Relaxed structures from a DFT study of interstitial Ru at the 30° Shockley partial in Si (Fd-3m)

They can include metastable forms and reference structures, such as a clean host or a free molecule. Learned potentials proposed many of the starting structures, and made any amorphous part.

The defect in the dipole's cell (RuSi576, charge -2), relaxed in r2SCAN:
577
Lattice="20.5541 -18.8822 0.9265 19.5229 18.8822 -0.7957 0 0 15.3992" pbc="T T T"
Si 11.993 9.03 -0.315
Si 27.567 9.826 -0.261
Si 25.383 6.673 -0.173
Si 25.361 9.022 -0.182
Si 14.233 9.814 -0.2
Si 14.253 12.18 -0.176
Si 16.551 3.531 -0.084
Si 23.229 3.532 -0.07
Si 16.5 5.887 -0.149
Si 23.173 5.884 -0.124
Si 18.725 6.669 -0.121
Si 18.705 9.026 -0.136
Si 20.929 9.808 -0.132
Si 20.937 12.166 -0.104
Si 16.496 12.959 -0.112
Si 23.157 12.951 -0.13
Si 23.192 15.308 -0.065
Si 21.021 2.741 -0.045
Si 16.549 15.32 -0.039
Si 18.793 16.107 -0.016
Si 12.379 -0.411 0.141
Si 18.916 -0.397 0.083
Si 14.551 0.388 0.069
Si 21.12 0.387 0.063
Si 12.423 -2.779 0.267
Si 25.785 -2.731 0.259
Si 28.091 -6.665 0.408
Si 10.288 -6.035 0.437
Si 10.284 -3.726 0.437
Si 30.269 -3.532 0.363
Si 30.328 -5.856 0.507
Si 8.048 -6.725 0.557
Si 5.876 -2.772 0.672
Si 32.632 -2.764 0.825
Si 5.95 -0.391 0.849
Si 3.785 0.41 0.941
Ru 30.75 -1.314 1.058
Si 39.541 -0.406 1.07
Si 37.347 0.393 1.119
Si 32.895 -0.416 1.23
Si 4.061 2.765 1.162
Si 6.33 3.532 1.243
Si 6.376 5.896 1.319
Si 33.114 3.609 1.423
Si 33.139 5.944 1.478
Si 8.625 6.651 1.519
Si 28.703 6.717 1.616
Si 28.688 9.054 1.634
Si 10.877 9.846 1.582
Si 9.184 -0.624 1.718
Si 10.949 2.694 1.681
Si 30.906 2.876 1.673
Si 13.136 5.878 1.682
Si 26.505 5.897 1.742
Si 15.355 9.03 1.739
Si 13.174 3.516 1.763
Si 26.551 3.546 1.795
Si 19.843 5.881 1.812
Si 15.367 6.668 1.76
Si 22.06 6.665 1.803
Si 22.037 9.018 1.789
Si 17.588 9.812 1.786
Si 24.253 9.802 1.752
Si 17.603 12.172 1.814
Si 24.252 12.15 1.776
Si 19.834 12.956 1.83
Si 28.749 -0.304 1.917
Si 24.483 0.392 1.945
Si 17.681 2.743 1.864
Si 24.353 2.747 1.855
Si 19.898 3.527 1.869
Si 19.884 15.314 1.9
Si 22.11 16.108 1.884
Si 15.597 -0.4 2.042
Si 22.278 -0.397 1.98
Si 11.245 0.368 2.037
Si 17.802 0.391 2.005
Si 17.956 -16.118 2.095
Si 20.181 -15.32 2.078
Si 20.188 -3.532 2.113
Si 15.727 -2.754 2.128
Si 22.406 -2.75 2.119
Si 20.238 -12.962 2.151
Si 15.823 -12.152 2.204
Si 22.468 -12.175 2.167
Si 15.826 -9.806 2.23
Si 22.492 -9.814 2.197
Si 18.041 -9.022 2.193
Si 24.724 -9.03 2.244
Si 18.021 -6.67 2.18
Si 24.73 -6.665 2.225
Si 13.571 -5.906 2.243
Si 20.238 -5.886 2.17
Si 13.529 -3.553 2.192
Si 26.997 -3.479 2.209
Si 26.959 -5.855 2.299
Si 9.169 -2.884 2.328
Si 29.242 -2.711 2.348
Si 30.849 0.666 2.344
Si 29.201 -9.849 2.403
Si 11.388 -9.065 2.35
Si 11.376 -6.728 2.372
Si 31.457 -6.655 2.477
Si 6.941 -5.955 2.502
Si 6.96 -3.616 2.547
Si 33.708 -5.9 2.675
Si 33.755 -3.537 2.729
Si 7.254 0.366 2.697
Si 36.007 -2.768 2.827
Si 2.713 -0.405 2.859
Si 0.522 0.398 2.911
Si 36.23 -0.404 3.027
Si 34.049 0.408 3.108
Si 7.476 2.707 3.151
Si 34.187 2.776 3.313
Si 32.029 6.715 3.423
Si 9.746 3.434 3.537
Si 9.752 5.825 3.478
Si 11.993 9.028 3.536
Si 29.793 3.725 3.556
Si 29.787 6.029 3.556
Si 11.989 6.649 3.58
Si 27.582 9.811 3.587
Si 14.318 2.735 3.729
Si 27.659 2.764 3.72
Si 16.494 5.883 3.701
Si 23.183 5.882 3.725
Si 18.721 6.666 3.729
Si 25.393 6.676 3.674
Si 18.705 9.024 3.712
Si 25.367 9.026 3.667
Si 14.234 9.809 3.657
Si 20.929 9.809 3.717
Si 14.254 12.174 3.679
Si 20.943 12.167 3.743
Si 16.493 12.958 3.742
Si 23.166 12.953 3.717
Si 21.028 2.742 3.802
Si 16.544 3.525 3.768
Si 23.236 3.528 3.777
Si 16.553 15.32 3.816
Si 23.214 15.311 3.78
Si 18.79 16.107 3.844
Si 18.958 -0.395 3.92
Si 25.526 -0.398 3.923
Si 14.439 0.385 3.949
Si 21.161 0.389 3.9
Si 27.701 0.394 3.851
Si 21.27 -16.116 3.995
Si 16.872 -15.31 4.044
Si 23.512 -15.321 4.02
Si 19.061 -2.749 4.026
Si 12.226 -0.429 4.047
Si 16.917 -12.956 4.11
Si 23.574 -12.961 4.095
Si 19.135 -12.169 4.084
Si 19.148 -9.812 4.114
Si 21.371 -9.029 4.118
Si 21.358 -6.673 4.103
Si 16.905 -5.891 4.105
Si 23.583 -5.893 4.13
Si 16.852 -3.539 4.052
Si 23.547 -3.536 4.063
Si 12.415 -2.775 4.122
Si 25.772 -2.743 4.083
Si 25.815 -12.186 4.161
Si 12.51 -9.837 4.245
Si 25.845 -9.819 4.183
Si 14.714 -9.028 4.164
Si 14.695 -6.68 4.156
Si 28.083 -9.036 4.3
Si 28.096 -6.658 4.251
Si 10.245 -5.915 4.293
Si 10.225 -3.554 4.3
Si 30.348 -3.503 4.319
Si 8.046 -6.725 4.408
Si 30.342 -5.87 4.383
Si 5.917 -2.791 4.514
Si 32.618 -2.741 4.647
Si 6.13 -0.429 4.636
Si 3.922 0.392 4.743
Si 30.896 0.638 4.747
Si 32.942 -0.402 5.016
Si 39.476 -0.405 4.95
Si 37.278 0.395 5.003
Si 4.08 2.757 5.001
Si 6.343 3.521 5.076
Si 6.384 5.889 5.16
Si 33.126 3.623 5.259
Si 33.136 5.955 5.33
Si 30.925 2.881 5.398
Si 8.63 6.647 5.365
Si 10.882 9.828 5.443
Si 10.922 2.68 5.545
Si 13.127 5.867 5.536
Si 28.694 6.728 5.515
Si 28.685 9.062 5.511
Si 13.159 3.5 5.617
Si 26.54 3.549 5.637
Si 26.497 5.901 5.599
Si 15.362 6.657 5.613
Si 22.062 6.664 5.648
Si 15.356 9.018 5.589
Si 22.037 9.017 5.636
Si 17.588 9.806 5.634
Si 24.252 9.799 5.601
Si 24.249 12.147 5.63
Si 28.971 -0.368 5.71
Si 17.685 2.743 5.709
Si 24.344 2.746 5.714
Si 19.9 3.527 5.715
Si 19.845 5.881 5.659
Si 17.609 12.167 5.659
Si 19.839 12.954 5.677
Si 19.897 15.312 5.746
Si 22.124 16.109 5.725
Si 15.632 -0.402 5.846
Si 17.827 0.391 5.824
Si 24.436 0.391 5.836
Si 20.174 -15.319 5.934
Si 22.244 -0.4 5.86
Si 17.945 -16.118 5.951
Si 20.233 -12.961 6.002
Si 15.824 -12.153 6.05
Si 22.462 -12.173 6.02
Si 22.488 -9.813 6.047
Si 18.039 -9.024 6.044
Si 18.017 -6.671 6.034
Si 20.234 -5.889 6.021
Si 13.534 -3.557 6.04
Si 20.182 -3.534 5.964
Si 15.73 -2.756 5.968
Si 22.4 -2.753 5.966
Si 11.089 0.348 5.987
Si 15.824 -9.806 6.08
Si 24.721 -9.031 6.095
Si 24.719 -6.667 6.072
Si 13.576 -5.909 6.086
Si 26.953 -5.877 6.147
Si 26.922 -3.507 6.058
Si 29.161 -2.701 6.146
Si 11.387 -9.068 6.175
Si 11.379 -6.732 6.173
Si 29.203 -9.852 6.253
Si 31.455 -6.679 6.336
Si 9.145 -2.874 6.306
Si 6.937 -5.958 6.356
Si 6.945 -3.621 6.424
Si 33.695 -5.898 6.522
Si 33.726 -3.525 6.59
Si 7.093 0.395 6.648
Si 35.992 -2.767 6.675
Si 2.772 -0.402 6.653
Si 0.575 0.398 6.714
Si 36.143 -0.399 6.923
Si 9.142 -0.621 6.96
Si 33.928 0.411 7.025
Si 7.447 2.725 7.02
Si 34.15 2.776 7.163
Si 9.746 5.83 7.333
Si 32.026 6.719 7.277
Si 9.732 3.442 7.392
Si 29.845 3.552 7.397
Si 29.824 5.91 7.397
Si 11.987 6.643 7.435
Si 11.996 9.019 7.391
Si 27.566 9.829 7.44
Si 16.501 5.882 7.549
Si 25.382 6.674 7.526
Si 25.361 9.023 7.518
Si 14.234 9.809 7.5
Si 14.257 12.179 7.522
Si 27.838 0.412 7.642
Si 14.331 2.733 7.574
Si 27.655 2.763 7.557
Si 16.551 3.527 7.615
Si 23.226 3.531 7.629
Si 23.172 5.884 7.577
Si 18.725 6.667 7.577
Si 18.707 9.024 7.561
Si 20.93 9.807 7.566
Si 20.94 12.164 7.594
Si 16.5 12.954 7.586
Si 23.159 12.953 7.567
Si 23.198 15.308 7.633
Si 25.626 -0.394 7.737
Si 21.018 2.741 7.655
Si 16.555 15.315 7.659
Si 18.799 16.106 7.683
Si 21.284 -16.115 7.837
Si 12.379 -0.412 7.84
Si 18.91 -0.398 7.783
Si 14.55 0.386 7.767
Si 21.113 0.386 7.763
Si 16.854 -15.322 7.898
Si 23.525 -15.323 7.86
Si 23.58 -12.963 7.938
Si 19.127 -12.176 7.936
Si 16.84 -3.538 7.903
Si 23.533 -3.533 7.912
Si 19.046 -2.751 7.875
Si 25.76 -2.746 7.946
Si 16.904 -12.963 7.963
Si 25.822 -12.191 8.005
Si 19.145 -9.817 7.964
Si 25.846 -9.822 8.031
Si 14.706 -9.034 8.016
Si 21.369 -9.032 7.969
Si 14.683 -6.684 8.009
Si 21.357 -6.674 7.953
Si 16.893 -5.892 7.957
Si 23.583 -5.892 7.981
Si 12.423 -2.779 7.966
Si 12.491 -9.818 8.099
Si 28.091 -6.657 8.104
Si 10.288 -6.035 8.136
Si 10.285 -3.727 8.137
Si 28.085 -9.038 8.15
Si 30.328 -5.836 8.211
Si 30.326 -3.441 8.151
Si 8.047 -6.723 8.258
Si 5.881 -2.772 8.37
Si 32.602 -2.72 8.528
Si 5.954 -0.391 8.544
Si 3.791 0.411 8.633
Si 39.546 -0.406 8.762
Si 37.352 0.394 8.811
Si 4.064 2.766 8.86
Si 6.331 3.532 8.942
Si 32.817 -0.375 8.977
Si 6.377 5.897 9.019
Si 33.113 3.602 9.135
Si 33.13 5.942 9.181
Si 8.626 6.65 9.219
Si 28.698 6.721 9.318
Si 28.686 9.058 9.337
Si 10.878 9.842 9.283
Si 9.184 -0.624 9.416
Si 10.949 2.693 9.38
Si 30.902 2.87 9.365
Si 13.139 5.87 9.382
Si 26.502 5.897 9.439
Si 15.36 9.023 9.435
Si 24.251 9.807 9.449
Si 13.175 3.51 9.463
Si 26.548 3.542 9.489
Si 19.841 5.882 9.511
Si 15.37 6.662 9.457
Si 22.058 6.666 9.501
Si 22.036 9.019 9.488
Si 17.591 9.808 9.483
Si 17.608 12.168 9.512
Si 24.252 12.154 9.475
Si 19.838 12.954 9.527
Si 24.472 0.392 9.643
Si 17.679 2.742 9.564
Si 24.348 2.746 9.554
Si 19.895 3.527 9.568
Si 19.893 15.311 9.597
Si 22.117 16.108 9.58
Si 15.593 -0.401 9.742
Si 22.267 -0.399 9.678
Si 28.823 -0.373 9.654
Si 11.245 0.367 9.737
Si 17.796 0.389 9.704
Si 17.959 -16.119 9.794
Si 20.185 -15.321 9.777
Si 20.237 -12.963 9.85
Si 20.172 -3.536 9.808
Si 15.727 -2.755 9.828
Si 22.385 -2.753 9.811
Si 15.818 -12.161 9.905
Si 22.467 -12.178 9.867
Si 15.82 -9.811 9.93
Si 22.487 -9.818 9.897
Si 18.036 -9.027 9.892
Si 24.72 -9.038 9.945
Si 18.016 -6.674 9.879
Si 24.711 -6.675 9.923
Si 13.571 -5.906 9.944
Si 20.232 -5.89 9.869
Si 13.528 -3.553 9.893
Si 26.901 -3.521 9.916
Si 26.943 -5.885 10.003
Si 9.17 -2.883 10.028
Si 29.128 -2.701 10.006
Si 30.89 0.609 9.979
Si 29.202 -9.85 10.104
Si 11.386 -9.063 10.052
Si 11.375 -6.726 10.073
Si 31.448 -6.656 10.173
Si 6.941 -5.952 10.202
Si 6.961 -3.614 10.248
Si 33.7 -5.904 10.366
Si 33.736 -3.537 10.446
Si 7.254 0.366 10.396
Si 36.01 -2.776 10.521
Si 2.725 -0.405 10.55
Si 0.538 0.398 10.599
Si 36.286 -0.419 10.733
Si 34.116 0.374 10.831
Si 7.476 2.707 10.85
Si 34.194 2.757 11.012
Si 32.027 6.713 11.128
Si 9.746 3.433 11.236
Si 9.753 5.824 11.178
Si 11.995 9.022 11.233
Si 29.793 3.711 11.259
Si 29.786 6.021 11.251
Si 11.99 6.644 11.277
Si 14.235 9.805 11.346
Si 27.58 9.815 11.288
Si 14.318 2.733 11.43
Si 27.65 2.767 11.416
Si 16.495 5.882 11.401
Si 23.18 5.886 11.423
Si 18.721 6.666 11.429
Si 25.388 6.686 11.366
Si 18.705 9.024 11.413
Si 25.364 9.033 11.362
Si 20.929 9.81 11.416
Si 14.257 12.171 11.372
Si 20.943 12.168 11.444
Si 16.497 12.953 11.437
Si 23.166 12.954 11.417
Si 21.024 2.743 11.501
Si 16.544 3.525 11.468
Si 23.232 3.531 11.476
Si 16.555 15.314 11.517
Si 23.214 15.312 11.48
Si 18.794 16.105 11.532
Si 18.95 -0.397 11.618
Si 25.522 -0.394 11.614
Si 21.151 0.389 11.597
Si 27.702 0.397 11.563
Si 21.276 -16.115 11.693
Si 16.879 -15.32 11.746
Si 23.517 -15.32 11.719
Si 19.058 -2.75 11.728
Si 12.225 -0.429 11.748
Si 14.438 0.384 11.65
Si 16.914 -12.962 11.812
Si 23.575 -12.961 11.794
Si 19.133 -12.174 11.784
Si 19.144 -9.817 11.814
Si 21.368 -9.033 11.818
Si 21.351 -6.677 11.804
Si 16.904 -5.893 11.806
Si 23.576 -5.896 11.833
Si 16.851 -3.54 11.753
Si 23.51 -3.54 11.755
Si 12.416 -2.774 11.824
Si 25.721 -2.745 11.793
Si 25.817 -12.185 11.861
Si 12.508 -9.837 11.946
Si 25.845 -9.817 11.884
Si 14.712 -9.03 11.865
Si 14.694 -6.681 11.857
Si 28.086 -9.035 12.001
Si 28.094 -6.654 11.956
Si 10.244 -5.912 11.994
Si 10.226 -3.552 12.001
Si 30.332 -3.44 11.993
Si 8.044 -6.722 12.109
Si 30.333 -5.833 12.061
Si 5.917 -2.789 12.214
Si 6.13 -0.428 12.336
Si 32.622 -2.737 12.373
Si 3.921 0.392 12.443
Si 30.934 0.598 12.444
Si 39.513 -0.409 12.639
Si 32.995 -0.409 12.74
Si 37.328 0.391 12.702
Si 4.08 2.756 12.701
Si 6.343 3.52 12.776
Si 6.384 5.888 12.86
Si 33.133 3.604 12.963
Si 33.137 5.942 13.028
Si 30.93 2.856 13.092
Si 8.63 6.647 13.063
Si 10.879 9.836 13.127
Si 10.921 2.68 13.245
Si 13.127 5.868 13.236
Si 28.697 6.725 13.213
Si 28.687 9.06 13.207
Si 13.158 3.501 13.317
Si 26.533 3.573 13.326
Si 26.493 5.918 13.286
Si 15.361 6.66 13.31
Si 22.061 6.666 13.348
Si 15.354 9.023 13.287
Si 22.036 9.018 13.337
Si 17.588 9.808 13.334
Si 24.251 9.8 13.301
Si 24.248 12.148 13.331
Si 28.984 -0.364 13.433
Si 17.685 2.744 13.41
Si 24.342 2.75 13.408
Si 19.901 3.528 13.416
Si 19.845 5.882 13.359
Si 17.607 12.168 13.362
Si 19.838 12.954 13.377
Si 19.891 15.313 13.444
Si 22.12 16.109 13.424
Si 15.632 -0.402 13.548
Si 17.827 0.392 13.525
Si 24.429 0.394 13.528
Si 20.181 -15.318 13.632
Si 22.238 -0.399 13.55
Si 17.957 -16.12 13.653
Si 20.235 -12.961 13.703
Si 22.464 -12.173 13.72
Si 22.488 -9.813 13.747
Si 18.038 -9.026 13.745
Si 18.017 -6.673 13.734
Si 20.235 -5.889 13.724
Si 13.535 -3.556 13.741
Si 20.182 -3.534 13.667
Si 26.886 -3.507 13.74
Si 15.732 -2.755 13.67
Si 22.399 -2.752 13.675
Si 11.088 0.349 13.688
Si 15.824 -12.158 13.751
Si 15.823 -9.809 13.78
Si 24.72 -9.032 13.796
Si 24.719 -6.668 13.773
Si 13.576 -5.908 13.786
Si 29.108 -2.713 13.827
Si 11.388 -9.066 13.875
Si 11.379 -6.73 13.873
Si 26.95 -5.875 13.852
Si 29.203 -9.853 13.953
Si 31.455 -6.666 14.02
Si 9.143 -2.872 14.007
Si 6.935 -5.957 14.057
Si 6.943 -3.62 14.126
Si 33.701 -5.905 14.209
Si 33.724 -3.548 14.309
Si 35.992 -2.772 14.367
Si 2.773 -0.403 14.356
Si 0.579 0.396 14.421
Si 7.09 0.395 14.351
Si 36.196 -0.41 14.601
Si 9.14 -0.62 14.662
Si 34.007 0.393 14.732
Si 7.446 2.725 14.721
Si 34.168 2.763 14.863
Si 9.745 5.832 15.032
Si 32.03 6.717 14.975
Si 9.731 3.443 15.092
Si 29.851 3.545 15.099
Si 29.832 5.903 15.091
Si 11.984 6.651 15.131
Si 27.643 2.806 15.239
Si 27.804 0.481 15.325
Si 14.331 2.735 15.275
Si 25.621 -0.382 15.421
Si 21.284 -16.117 15.538
Si 16.86 -15.319 15.595
Si 23.524 -15.325 15.561
Si 23.578 -12.966 15.639
Si 19.131 -12.171 15.636
Si 16.844 -3.537 15.605
Si 23.555 -3.524 15.618
Si 19.053 -2.75 15.58
Si 16.911 -12.961 15.663
Si 25.819 -12.195 15.705
Si 19.15 -9.814 15.665
Si 25.843 -9.828 15.731
Si 14.708 -9.032 15.716
Si 21.373 -9.027 15.669
Si 14.685 -6.683 15.709
Si 21.365 -6.669 15.654
Si 16.895 -5.891 15.657
Si 23.592 -5.884 15.685
Si 12.494 -9.82 15.795
Si 28.078 -9.043 15.848
